First-principles data

formula; symmetry; system; functional; remark; result
Al8PAs3Sb4; Pm, #6; neutral vacant Al site (site 5 of 8), 32-atom host supercell, chemical potentials taken from the elemental phases; vdW-DF-cx; doubtful: it includes the strain energy of another functional's geometry; defect formation enthalpy ΔH_f 2.27 eV
MnP-type vanadium(II) sulfide; -; (010) surface plane, 7.9 Å thick; GGA-PBEsol; -; electronic DOS in a window of about ±0.2 eV centered on the Fermi energy 1.040 states/eV per atom